Computed values

Compound, System, Method, Remark, Result
"free-standing Hf0.5Zr0.5O2 slab (parent phase: tetragonal P42/nmc, orientation: (100), cation layers: 5)", "indices defined for lattice constants 3.6, 3.6, 5.2 Å, hafnium and zirconium occupying alternate planes, nothing adsorbed", r2SCAN+rVV10, not checked against measurements, "mean cation–anion bond length in cation layer 1 (numbered from the surface, average of the two faces) 2.118 Å; mean cation–anion bond length in cation layer 2 (numbered from the surface, average of the two faces) 2.173 Å; mean cation–anion bond length in cation layer 3 (numbered from the surface, average of the two faces) 2.127 Å"
unsupported (211) nanosheet comprising 3 cationic layers of antipolar Pbca-HfO2, "indexed with a = 10.0 Å, b = 5.2 Å, c = 5.0 Å, no adsorbates", r2SCAN+rVV10, not checked against measurements, "mean cation–anion bond length in cation layer 1 (numbered from the surface, average of the two faces) 2.110 Å; mean cation–anion bond length in cation layer 2 (numbered from the surface, average of the two faces) 2.130 Å"
"m-ZrO2 (001) slab in vacuum (P21/c, 12 cation layers)", clean surface, r2SCAN+rVV10, not checked against measurements, "mean cation–anion bond length in cation layer 1 (numbered from the surface, average of the two faces) 2.068 Å; mean cation–anion bond length in cation layer 2 (numbered from the surface, average of the two faces) 2.131 Å; mean cation–anion bond length in cation layer 3 (numbered from the surface, average of the two faces) 2.139 Å; mean cation–anion bond length in cation layer 4 (numbered from the surface, average of the two faces) 2.142 Å; mean cation–anion bond length in cation layer 5 (numbered from the surface, average of the two faces) 2.143 Å; mean cation–anion bond length in cation layer 6 (numbered from the surface, average of the two faces) 2.143 Å"
8-cation-layer free-standing (100) slab of C2/m θ-Al2O3, "indexed with a = 11.8 Å, b = 2.9 Å, c = 5.6 Å, no adsorbates", r2SCAN+rVV10, not checked against measurements, "mean cation–anion bond length in cation layer 1 (numbered from the surface, average of the two faces) 1.839 Å; mean cation–anion bond length in cation layer 2 (numbered from the surface, average of the two faces) 1.848 Å; mean cation–anion bond length in cation layer 3 (numbered from the surface, average of the two faces) 1.850 Å; mean cation–anion bond length in cation layer 4 (numbered from the surface, average of the two faces) 1.849 Å"
"substrate-free SnO2 film (tetragonal rutile, P42/mnm) with (110) orientation and 4 layers of cations", "2×1 cell, with 2 × (O replaced by 2 F) on each face per 43 Å² cell", r2SCAN+rVV10, not checked against measurements, "mean cation–anion bond length in cation layer 1 (numbered from the surface, average of the two faces) 2.042 Å; mean cation–anion bond length in cation layer 2 (numbered from the surface, average of the two faces) 2.061 Å"